Simulation summary

We ran LAK with a full core hole on r2SCAN geometries on an O atom (neighbours Ga at 1.79 Å (which has 4 O), Ga at 1.82 Å (4 O), In at 2.55 Å (4 O); 2.3 Å from the defect) at an O vacancy (charge 0; the missing O was bonded to 2 In and 1 Ga; nearest metals In at 1.0 Å, In at 2.2 Å, Ga at 2.9 Å, Ga at 3.4 Å and Zn at 3.7 Å) in amorphous InGaZnO4 (cooled at 270 K/ps) (1 eV broadening, energy scale calibrated to ZnO's measured peak) (remark: such values missed their lab check; a learned potential made the glass; the structure isn't a minimum in HSE06) and found that its onset of the O K-edge absorption (where the cross-section reaches 0.25 Mb) is 531.67 eV, its centroid of the O K-edge absorption (over 528 to 548 eV) is 538.41 eV, its peak energy of the O K-edge absorption (1st of 3 peaks) is 534.4 eV, its peak energy of the O K-edge absorption (2nd of 3 peaks) is 540.4 eV and its peak energy of the O K-edge absorption (3rd of 3 peaks) is 543.2 eV.